GGA-PBEsol run on (010) brookite TiO2 surface (space group Pbca), slab thickness = 13.8 Å finished: electron affinity = 5.5 eV; vs expt.: TiO2 (rutile, P42/mnm): electron affinity = 4 eV (single crystal, vacuum-reduced n-type, derived using Au work function 4.9 eV, Au Schottky barrier height)
LDA run on orthorhombic indium gallium arsenide InGa2As3 (space group Pmm2), neutral vacant Ga site (site 3 of 3), 24 atoms per supercell finished: calculated gap between filled and empty levels = 0.000 eV